First-principles data

am-InGaZnO4, metal atom (of those within 4 Å) whose 1s level changes most at an O vacancy (charge +2) by HSE06 ΔSCF on r2SCAN geometries (remark: not checked against measurements; a learned potential made the glass; without the cell's charged background, about 0.2 eV higher per unit of positive charge; some sites include a lasting rearrangement of the glass) -> core-level In 3d binding-energy shift (relative to its element's mean in the defect-free film, mean over the 8 sites where it's bonded to 4 O) 0.57 eV, core-level In 3d binding-energy shift (relative to its element's mean in the defect-free film, mean over the 13 sites where it's bonded to 5 O) 0.39 eV, core-level Zn 2p binding-energy shift (relative to its element's mean in the defect-free film, mean over 32 sites where that is Zn) 0.57 eV, core-level Zn 2p binding-energy shift (relative to its element's mean in the defect-free film, lowest of 32 sites where that is Zn) -0.75 eV, core-level Zn 2p binding-energy shift (relative to its element's mean in the defect-free film, highest of 32 sites where that is Zn) 1.28 eV, core-level Zn 2p binding-energy shift (relative to its element's mean in the defect-free film, mean over the 12 sites where it's bonded to 3 O) 0.86 eV